Calculated properties

Formula, Symmetry, System, Functional, Result
CaNiF6, R-3, +1.2% biaxial strain in the (11-20) plane, r2SCAN, "median energy of the optical transitions 5.245 eV; energy relative to the unstrained cell 0.251 meV/atom; mean in-plane stress, positive in tension 0.677 GPa"
NbInO4, P2/c, "ε_[010] = +0.5%, uniaxial", r2SCAN, "median energy of the optical transitions 7.477 eV; energy relative to the unstrained cell 0.163 meV/atom; uniaxial stress, positive in tension 0.815 GPa"
MgAg2F8, I422, -, r2SCAN, median energy of the optical transitions 4.266 eV
KNbO3, Pm-3m, -0.5% uniaxial strain along [001], HSE06+BSE, median energy of the optical transitions 5.287 eV
2H-WTe2, P6_3/mmc, -, r²SCAN+rVV10, median energy of the optical transitions 3.619 eV
BaPbAl4Se4Te4, C222, on the lattice of BaCaAl4Se4Te4, r2SCAN, median energy of the optical transitions 5.012 eV
PbSrK2Ge2O7, P3, -, LAK, median energy of the optical transitions 8.441 eV
RbCO, I4/mmm, -, mTASK, median energy of the optical transitions 14.27 eV
Al4CO4, Cmc2_1, "ε_[100] = +1%, uniaxial", PBEsol, "median energy of the optical transitions 8.748 eV; energy relative to the unstrained cell 0.789 meV/atom; uniaxial stress, positive in tension 2.102 GPa"
ordered SnS0.5Se0.5Te, P2, -, r2SCAN, median energy of the optical transitions 2.196 eV
ordered Hg0.75Cd0.25S, P-43m, -, TASK, median energy of the optical transitions 4.804 eV
ordered Cd0.75Hg0.25S, Amm2, ε_biax = -1.5% in the (010) plane, v2-sregTM, median energy of the optical transitions 5.294 eV
GaPtZrLi, F-43m, -, HSE06+BSE, median energy of the optical transitions 3.345 eV
InZnAsSe, R3m, ε_biax = +3% in the (0001) plane, PBEsol, "median energy of the optical transitions 3.074 eV; energy relative to the unstrained cell 15.30 meV/atom; mean in-plane stress, positive in tension 3.135 GPa"
CdZn5SiO8, Immm, -, PBEsol, median energy of the optical transitions 7.764 eV
NiAs-type BaO, P6_3/mmc, ε_biax = -2.4% in the (11-20) plane, G0W0+BSE, median energy of the optical transitions 7.172 eV